{"formula": "N2 adsorbed on bare hexagonal La2O3(0001)", "case": "coverage 0.83 per nm², intact", "xc": "RPBE-D3//r2SCAN+rVV10", "adsorption energy E_ads (negative = exothermic) [eV]": -0.13}
{"formula": "4H-silicon carbide", "sg": "P6_3mc", "case": "complex of Be substituting for Si and Ge substituting for Si, 4H polytype, charge -1, spin 1/2, on the hexagonal site of Si and the hexagonal site of Si, about C1 symmetry, nucleus: Si with 4 C at 1.85 to 1.90 Å, 1.85 Å from the atom with the most spin, mean of 2 alike", "xc": "HSE06", "net spin within the atom's Voronoi cell [electrons]": 0.004, "s contribution to the site's PAW-sphere spin magnetisation [electrons]": -0.003, "N_p↑ − N_p↓ in the atom's PAW sphere [electrons]": -0.007, "d contribution to the site's PAW-sphere spin magnetisation [electrons]": 0.009}
{"formula": "a-Si3N4 terminated by F (4.3 nm⁻²) and NH (4.3 nm⁻²)", "case": "C atom (bonded to H and 2 C; one of 5 alike) of intact adsorbed aniline, coverage 0.86 per nm²", "xc": "r2SCAN ΔSCF on r2SCAN+rVV10 geometries", "remark": "its lab check passed, but had no case like this; one small patch, and a learned potential made the glass; the surface is metastable, as it has a lower form", "C 1s binding energy (referenced to the vacuum level of the adsorbate-free surface, calibrated to one measured line) [eV]": 289.95}
{"formula": "zinc-blende indium phosphide", "sg": "F-43m", "case": "native In interstitial, net spin 0 μB at charge +3 and 1 μB at charge +2", "xc": "DD-r2SCAN", "remark": "such values missed their lab check", "PL FWHM (0 K, electron capture, initial charge +3) [eV]": 0.16, "PL band width W(0 K) for hole capture by the +2 state [eV]": 0.17}
{"formula": "non-crystalline In–Ga–Zn oxide with [In]:[Ga]:[Zn] = 10:1:1", "case": "H atom (neighbours Ga at 1.63 Å (which has 4 O); nearest O at 2.56 and 2.61 Å) at interstitial H (charge -1; as H on metal; nearest metals Ga at 1.6 Å, In at 2.9 Å, In at 3.1 Å, Zn at 3.2 Å and In at 3.3 Å)", "xc": "LAK on r2SCAN geometries", "remark": "such values missed their lab check, which had only other elements; a learned potential made the glass; the structure isn't a minimum in HSE06; usually not the lowest form at this charge", "²H quadrupole coupling constant C_Q [MHz]": 0.061, "η (EFG)": 0.04}
{"formula": "SiH3Cl* scission to SiH3* + Cl* on Si-terminated TaSi2 (10-12) precovered by 9.2 Cl nm⁻²", "case": "1.53 nm² cell", "xc": "RPBE//rev-vdW-DF2", "remark": "not checked against measurements; the surface itself rearranges; the layer rearranges into a lower form than its reference; the layer rearranges into a higher form than its reference, and a lower one may exist; an adsorbed state may be short-lived; the layer has a lower arrangement that the search missed; may include a further rebuilding of the surface; the layer is metastable", "reaction energy E_rxn, non-interacting separate adsorbates [eV]": 2.82}
{"formula": "fluorinated TiO2 anatase (001) carrying 4.7 atop F per square nanometre, after each of 1.6 O per square nanometre was replaced by 2 F", "case": "reaction O(surface) + F2(g) → 2 F(surface) + 1/2 O2(g), 1.28 nm² cell", "xc": "RPBE//r2SCAN+rVV10", "remark": "not checked against measurements; a rebuilt layer, which a real surface needn't reach", "ΔE_r averaged over coverage from 0 to this value [eV]": -3.81}
{"formula": "beta-Ga2O3", "sg": "C2/m", "case": "Ca on Ga's site next to interstitial Li, charge +1, spin 1/2, on the Ga site with 6 O at a mean 2.00 Å, about C1 symmetry, nucleus: Ca with 6 O at 2.14 to 2.31 Å, part of the defect, 2.31 Å from the atom with the most spin", "xc": "HSE06", "remark": "the isotropic part lacks core polarization", "⁴³Ca Fermi contact coupling [MHz]": 2.08, "anisotropic ⁴³Ca hyperfine constant b (A∥ = a + 2b) [MHz]": -0.51}
{"formula": "amorphous InGaO_x (In/Ga = 1/1)", "case": "Ga atom (neighbours O at 1.83, 1.86, 1.86 and 1.89 Å; nearest metal Ga at 3.16 Å; 3.61 Å from the defect) at interstitial H (charge +1; as a hydroxyl; nearest metals Ga at 2.5 Å, In at 2.7 Å, In at 2.7 Å, Ga at 2.8 Å and In at 3.1 Å)", "xc": "HSE06 ΔSCF on r2SCAN geometries", "remark": "not checked against measurements; a learned potential made the glass; without the cell's charged background, about 0.2 eV higher per unit of positive charge", "Ga 2p binding energy relative to the average for gallium in the defect-free film [eV]": 0.26}
{"formula": "rock-salt magnesium oxide", "case": "complex of Ga substituting for Mg and Li substituting for Mg, charge +1, spin 1/2, about Cs symmetry, nucleus: Mg with 6 O at 2.00 to 2.22 Å, 2.22 Å from the atom with the most spin", "xc": "DD-PBE0 on HSE06 geometries", "remark": "HSE06, which gave the structure, may spread the hole too far", "e²qQ/h for ²⁵Mg [MHz]": 6.06, "net spin within the atom's Voronoi cell [electrons]": 0.006}
{"formula": "m-hafnium oxide", "case": "complex of In substituting for Hf and Li at an interstitial site, charge +1, spin 1/2, about C1 symmetry, nucleus: Li with 5 O at 1.84 to 2.13 Å, 1 In at 2.36 Å and 1 Hf at 2.62 Å, part of the defect, 6.38 Å from the atom with the most spin", "xc": "PBEsol on HSE06 geometries", "⁷Li isotropic hyperfine coupling constant [MHz]": -0.22, "dipolar HFCC A_dip of ⁷Li (A∥ = A_iso + 2A_dip) [MHz]": 0.25, "e²qQ/h for ⁷Li [MHz]": -0.25, "net spin within the atom's Voronoi cell [electrons]": 0.000}
{"formula": "single Zr adatom at an A step (with a square microfacet) of Os(0001)", "xc": "r2SCAN+rVV10", "distance to the nearest Os atom at the step's foot [Å]": 2.67, "Bader charge at the foot of the step [e]": 1.47, "magnitude of the Hirshfeld spin moment at the step's foot [Bohr magnetons]": 0.00}